We ran scalar-relativistic PBE0 on the Cr + Mo system (two neutral atoms in free space) (pair energy minus the sum of the isolated-atom energies, lowest state found) (remark: not checked against measurements) and found that its interaction energy ΔE_int at 0.25 Å is 10315.3 eV, its interaction energy ΔE_int at 0.3 Å is 6816.4 eV, its interaction energy ΔE_int at 0.35 Å is 4541.5 eV, its interaction energy ΔE_int at 0.4 Å is 3159.8 eV, its interaction energy ΔE_int at 0.45 Å is 2268.8 eV and its interaction energy ΔE_int at 0.5 Å is 1661.4 eV. When a surface Zr atom (bonded to 6 O, and to O of the adsorbate; 1.7 Å below the adsorbate-free surface's top heavy atom; one of 2 alike) beside the adsorbed product of the step OH* + CF3COOH → O2CCF3* + H2O on hydroxylated monoclinic ZrO2(-111), with 4.5 bridging OH per nm² (coverage 0.75 per nm²) is calculated with r2SCAN ΔSCF on r2SCAN+rVV10 geometries (remark: its lab check passed, but had no case like this; the product may have lower forms; less sure for a transition metal in a compound), the EB(Zr 3d5/2) − EB(substrate Zr 3d5/2) is 0.13 eV, the ΔBE_initial(Zr 3d5/2) vs. substrate peak is 0.06 eV and the final-state contribution to the Zr 3d5/2 core-level shift relative to the substrate peak is 0.07 eV. When scission of surface-bound Ni(CO)₂ into surface-bound Ni(CO) and CO on Ni(111) is calculated with harmonic transition-state theory on RPBE//rev-vdW-DF2, the 200 °C forward rate constant, log10(k/s⁻¹) is 10.4, the 300 °C forward rate constant, log10(k/s⁻¹) is 10.8, the 400 °C forward rate constant, log10(k/s⁻¹) is 11.0 and the log10 of the site-normalized backward rate constant in s⁻¹ at unit coverages, 300 °C is 10.9. When Mo_6 on F-terminated TiN(111), F filling every site of the next N layer (most stable configuration found, no reaction with the surface) is calculated with RPBE (remark: the same calculation in r2SCAN+rVV10 missed its lab check; a larger cell may hold a lower, longer shape; rests on an intact structure that is metastable against reacting with the surface; an idealized termination), the fragmentation energy into adsorbed clusters of 4 and 2 atoms is 4.76 eV. When the gas-phase reaction CdEt → Cd + Et is calculated with ωB97M(2)//PBE0-D3(BJ), the bond dissociation energy at 298 K (as an enthalpy) is 27.6 kJ mol⁻¹. When calcium and molybdenum co-doped tetragonal-phase HfO₂ (P42/nmc), at 6.25% and 6.25% of cation sites, respectively (zero stress, one Hf₂₈Ca₂Mo₂O₆₄ special quasirandom structure (SQS)) is calculated with GGA-PBEsol (remark: not checked against measurements; the tetragonal cell is distorted, and is tetragonal only on average), the smallest pseudocubic lattice constant is 5.073 Å, the intermediate edge length of the pseudocubic cell is 5.100 Å and the longest pseudocubic lattice constant is 5.157 Å. When the band of the symmetric N-H stretch of weakly hydrogen-bonded NH2 bonded to Si (one mode per cell) at the reacting site after the step N-H* + SiH3(NiPr2) → N-SiH3* + HNiPr2 on β-Si3N4(0001) with 6.0 NH2 and 6.0 NH per nm² (1.5 nm² cell) is calculated with GGA-PBEsol (remark: such values missed their lab check in r2SCAN+rVV10; the product may have lower forms), the harmonic wavenumber is 3370 cm^-1. When an O atom (bonded to 2 Ga and 1 Zn; 1.76 Å from the defect) at interstitial H (charge -1; as a hydroxyl; nearest metals Ga at 2.4 Å, Ga at 2.5 Å, Zn at 2.5 Å, Ga at 2.7 Å and Ga at 2.9 Å) in a-GaZnO (Ga:Zn = 1:1) is calculated with r²SCAN (remark: not checked against measurements; a learned potential made the glass; metals trap two of the electrons, and in HSE06 such forms are almost never as stable as charge +1; includes a lasting rearrangement of the glass; without the cell's charged background, about 0.2 eV higher per unit of positive charge; with the core hole its sign may differ), the O 1s binding energy shift in the initial-state approximation, relative to the O mean in the pristine film is 0.21 eV and the O 1s binding energy shift in the initial-state approximation, relative to the same atom without the defect is 0.21 eV. We ran rev-vdW-DF2 on Co(CH3NC(CH3)NCH2)(Me-amd) adsorbed on Co/Si-terminated CoSi(100) (Me-amd: N,N'-dimethylacetamidinate) (remark: some starts fell apart, so it may be short-lived) and found that its Co–H bond length in the adsorbate is 1.73 Å, its C–H bond length in the adsorbate is 1.17 Å, its maximum C-N bond length within the adsorbate is 1.48 Å, its internal C-C bond length of the adsorbate is 1.51 Å and its Co–N bond length in the adsorbate is 1.97 Å. When 5L WS₂ (AbA BcB AbA BaB AbA) (stacking sequence read from the bottom up, capital letters denote anions) is calculated with optB86b-vdW (remark: not checked against measurements), the out-of-plane distance between the interfacial atomic planes of layers 1 and 2 from the bottom is 3.067 Å, the out-of-plane distance between the interfacial atomic planes of layers 2 and 3 from the bottom is 3.066 Å, the out-of-plane distance between the interfacial atomic planes of layers 3 and 4 from the bottom is 3.075 Å and the out-of-plane distance between the interfacial atomic planes of layers 4 and 5 from the bottom is 3.076 Å. We ran RPBE//rev-vdW-DF2 on the reaction Ni(Me-amd)2* → Ni(Me-amd)* + Me-amd* on Al/Ni-terminated NiAl(110) (Me-amd: N,N'-dimethylacetamidinate) (remark: this method puts whole depositions too far uphill) and found that its energy change of the surface reaction, each species adsorbed on its own is -0.51 eV. When the gas-phase DEA reaction e⁻ + PtI → Pt + I⁻ is calculated with B2GP-PLYP-D3(BJ)//ωB97X-D3(BJ) (remark: not checked against measurements; includes a large, rough spin-orbit shift; a ground state's spin is unsure), the thermochemical onset at 0 K is -0.37 eV. When the reaction Hf* + Hdmae(g) → Hf(dmae)* + H* (on O) (dmae = 2-dimethylaminoethoxide) at a top Hf atom (originally bonded to 6 O) on clean m-HfO₂(1̄11) (A = 1.31 nm² per surface cell) is calculated with ωB97M-V//r2SCAN+rVV10 (remark: not checked against measurements), the ligand uptake energy (negative = exothermic) is -2.97 eV. We ran optB88-vdW//r2SCAN+rVV10 on an inhibitor layer of benzaldehyde (bound by benzaldehyde → C7H5O* + ½ H2) on clean Cu(111) (slab cell with a surface area of 1.48 nm²) (remark: r2SCAN+rVV10 missed its lab check on layers' densities and losses; this layer may not form) and found that its ΔE_rxn per added molecule, 0 → 0.7 nm⁻² is 0.03 eV, its ΔE_rxn per added molecule, 0.7 → 1.3 nm⁻² is -0.06 eV, its ΔE_rxn per added molecule, 1.3 → 2 nm⁻² is -0.24 eV, its ΔE_rxn per added molecule, 2 → 2.7 nm⁻² is -0.35 eV, its ΔE_rxn per added molecule, 2.7 → 3.4 nm⁻² is -0.51 eV and its ΔE_rxn per added molecule, 3.4 → 4 nm⁻² is -0.69 eV. We ran PBEsol with a finer k-mesh on r2SCAN+rVV10 geometries on a short-circuited Pt(111)/wurtzite Al₀.₆₇Sc₀.₃₃N(0001)/Pt(111) capacitor (8 cation planes thick, ordered alloy with zigzag chains of the rarer cation, fcc Pt strained to fit the film, abrupt single-domain model, with 1/3 H added for each outermost cation at its top interface) (remark: not checked against measurements) and found that its excess energy of the P↑ state over the P↓ state is 0.19 J/m2. When one Ar atom in amorphous Ta2O5 (at one cell's bottleneck, in a ring of 5 Ta and 5 O atoms, centred 1.99 Å from the nearest atom of the undisturbed glass, closest contact Ar to O 2.47 Å, at the transition state) is calculated with r2SCAN+rVV10 (remark: a learned potential made the glass; bonds of the glass change), the q_Bader(Ar) is -0.03 e, the Δr_max of the host atoms is 0.61 Å and the strain energy stored in the glass is 1.62 eV.